{"formula": "Pb₂TaO₄", "sg": "I4/mmm, tetragonal", "case": "at a pressure of 2 GPa", "xc": "MACE-MPA-0 (machine-learned potential)", "volume per atom [Å³/atom]": 16}
{"formula": "Ca₃CdO₄", "sg": "Pm-3m, cubic", "xc": "HSE06 hybrid DFT", "average electron effective mass [m₀]": 0.27}
{"formula": "TaVCN", "sg": "P63mc", "xc": "HSE06 hybrid DFT", "N(E) within ~0.2 eV of EF [states/eV per atom]": 0.288}
{"formula": "Mo2TiSi3", "sg": "Amm2", "case": "+1.5% uniaxial strain along [010], other dimensions held", "xc": "HSE06 hybrid DFT", "remark": "without LO-TO splitting", "highest-frequency Γ mode without LO–TO splitting [cm⁻¹]": 404}
{"formula": "wurtzite GaAs", "sg": "P63mc", "case": "-1.5% biaxial strain in the (11-20) plane", "expt.": "unstrained GaAs (F-43m): thermal conductivity = 0.48 W/(cm K) (rounded guide value), thermal conductivity = 0.46 W/(cm K) (high resistivity)", "xc": "DFT (PBEsol)", "remark": "doubtful: two programs disagree under PBEsol", "lattice thermal conductivity at 300 K, averaged over x, y and z [W/m·K]": 33.47, "lattice thermal conductivity in the c direction at 300 K [W/m·K]": 33.73, "directionally averaged lattice thermal conductivity at 300 K without isotope scattering [W/m·K]": 34.06}
{"formula": "Tl₂ZrF₆", "sg": "P-3m1, trigonal", "case": "ε_biax = +1% in the (0001) plane", "xc": "r2SCAN meta-GGA", "volume per atom [Å³/atom]": 17}
{"formula": "SrGe₂Br₆", "sg": "C2/m, monoclinic", "xc": "r²SCAN+rVV10", "directional harmonic mean hole mass ⟨1/mh*⟩⁻¹ [m₀]": 1.163}
{"formula": "BaAu₂O₂", "sg": "I4₁/amd, tetragonal", "xc": "HSE06 hybrid DFT", "computed energy band gap [eV]": 2.6}